First-principles data

We ran B2GP-PLYP-D3(BJ)//ωB97X-D3(BJ) on the gas-phase ion-pair formation e⁻ + Si(NMe2)2(OEt) → Si(NMe2)2⁺ + OEt⁻ + e⁻ (remark: not checked against measurements) and found that its thermochemical threshold energy at 0 K is 8.70 eV.
When *Al(CH3CH(CH2)CH3)2Cl → *Al(CH3CH(CH2)CH3)2 + *Cl on IrAl(110) (Al/Ir termination) is calculated with RPBE//rev-vdW-DF2 (remark: the saddle has no imaginary mode on a rigid slab; the saddle is mainly another motion than the bond's breaking), the energy of the transition state relative to the gas-phase reactant is -0.05 eV.
When gaseous CoEt(CO)3⁺ (doublet, cation of: tricarbonyl(ethyl)cobalt) is calculated with ωB97X-D3(BJ), the zero-point energy is 2.444 eV.
We ran RPBE//r²SCAN+rVV10 on the etch step F2(g) → F (on a further H) + F (on a further Si), with the surface's Si-H parted, which frees HF (the first reaction of F2 near the Si-H end group's bond of (*Si)3SiH) on Si(111), with one H on each top Si atom (1.15 nm² cell) (remark: not checked against measurements) and found that its reaction energy (from the separated reactants to the product) is -6.22 eV.
When the aqueous reaction H3PO4 + H6O5Si3 (SMILES O[Si]1(O)O[SiH2]O[SiH2]O1) → Si(OH)2(OP(O)(OH)2)(OSiH2OSiH2OH) (undissociated solutes at 1 mol L⁻¹ in pure water, no explicit solvent molecules) is calculated with DLPNO-CCSD(T)/CBS//B3LYP-D4 plus ωB97M-V/SMD solvation (remark: checked against only a few measurements), the Gibbs energy of reaction at 25 °C is 16.1 kJ/mol.
When tetrakis(dimethylamido)hafnium adsorbed on a full inhibitor layer of ethanol (bound by EtOH → C2H5O* + ½ H2; 5.7 per nm²) on clean (0001) surface of ruthenium (cell footprint 1.57 nm²) is calculated with optB88-vdW//r²SCAN+rVV10 (remark: not checked against measurements), the molecular adsorption energy (negative if bound) is -0.82 eV.
We ran r²SCAN+rVV10 on Zr(NEtMe)4 adsorbed on amorphous SiO2 with 4.1 OH per nm² (intact molecule, surface coverage 0.69 nm^-2) (remark: one small patch, and a learned potential made the glass; the surface is metastable, as it has a lower form; at best metastable, as a reacted form is lower in r2SCAN+rVV10) and found that its net Bader charge on the adsorbate is 0.21 e and its vacuum level shift on adsorption is -0.91 eV.
We ran CCSD(T)//PBE0-D3(BJ) on the gas-phase reaction Si(NMe2)3(OEt) → Si(NMe2)2(OEt) + NMe2 (remark: not checked against measurements) and found that its bond dissociation enthalpy at 298 K is 423.2 kJ/mol.
When dissociative ionization of gas-phase SnF4(CO) by electron impact to give SnF3(CO)⁺ + F + 2e⁻ is calculated with PBE0-D3(BJ)//ωB97X-D3(BJ) (remark: not checked against measurements), the thermochemical threshold energy at 0 K is 13.32 eV.
When beryllium-doped wurtzite ZnO (33.3% of cation sites) (zero stress, single Zn32Be16O48 SQS, homogeneous polarization switching via the nonpolar h-BN-like phase) is calculated with HSE06 on r²SCAN+rVV10 geometries, the calculated band gap (at the transition state) is 3.63 eV.
When an In atom (with a share of the trapped electrons; neighbours O at 2.10, 2.16 and 2.25 Å; nearest metal In at 2.81 Å; 2.71 Å from the defect) at interstitial H (charge -1; as a hydroxyl; nearest metals Zn at 2.4 Å, Zn at 2.5 Å, In at 2.7 Å, In at 2.8 Å and Ga at 3.2 Å) in amorphous InGaZnO4 (cooled at 270 K/ps) is calculated with HSE06 on r²SCAN geometries (remark: such values missed their lab check, which had only other elements; a learned potential made the glass; metals trap two of the electrons, and in HSE06 such forms are almost never as stable as charge +1), the quadrupole coupling C_Q of ¹¹⁵In is -393 MHz and the field-gradient asymmetry η is 0.62.
When the gas-phase reaction Si3H8 + NH3 → SiH2(SiH3)(NH2) + SiH4 is calculated with PBE0-D3(BJ) (remark: not checked against measurements), the reaction enthalpy at 298 K is -20.4 kJ/mol and the reaction entropy at 298 K and 1 bar is 0 J/(mol K).
We ran PBEsol on wz-Al0.75Sc0.25N with Hf and compensating vacancies on 12.5% and 4.17% of the cation lattice sites, respectively (no applied stress, one SQS realization with cell contents Al28Sc12Hf6N48, uniformly poled (one domain)) (remark: the same calculation in r2SCAN+rVV10 missed its lab check) and found that its piezoelectric constant d33 is 42.1 pm/V, its piezoelectric constant d31 is -14.0 pm/V, its piezoelectric constant d15 is -1.5 pm/V and its piezoelectric constant d33,f of a clamped film (along c) is 20.75 pm/V.
When Pd5AgP (P4/mmm) is calculated with r2SCAN (remark: not checked against measurements), the product ρλ of resistivity and mean free path (constant mean free path, along a) is 13.0 ×10⁻¹⁶ Ω m², the product ρλ of resistivity and mean free path (constant mean free path, along c) is 13.0 ×10⁻¹⁶ Ω m² and the product ρλ of resistivity and mean free path (constant mean free path, averaged over directions) is 13.0 ×10⁻¹⁶ Ω m².
We ran r²SCAN+rVV10 on the reaction Si-C + HBr → Si-Br + H-C of one molecule with one Si-C bond in hydrogenated amorphous silicon carbon nitride (SiCN:H) with 39 at.% H (model composition Si36N22C28H54) (at one 1.89 Å bond picked for a low transition state, with the attacked Si bonded to 1 H, 2 N and 1 C, and the leaving C to 1 H and 3 Si at angles of 99°, 112° and 124° to the bond) (remark: barely checked against measurements; the glass is a bond-switching model; probably about 0.2 eV too low, to judge by coupled cluster on molecules; the highest of 2 saddles) and found that its transition-state energy (relative to the free gas and the empty glass) is 0.51 eV and its activation barrier (from the molecule's lowest state beside the bond) is 1.00 eV.
When the reaction Si-O + H2 → Si-H + H-O of one molecule with one Si-O bond in Si28B6P4O75 model of BPSG with three B and two P for every 14 Si (for one 1.61 Å Si–O bond chosen for its low-energy transition state, attacked Si coordinated by 4 O, leaving O by 2 Si, Si–O–Si angle 149°) is calculated with r²SCAN on r²SCAN+rVV10 geometries (remark: the same calculation in r2SCAN+rVV10 missed its lab check on reaction energies; the glass is a bond-switching model), the reaction energy (from the free gas and the empty glass, negative if favourable) is 1.00 eV.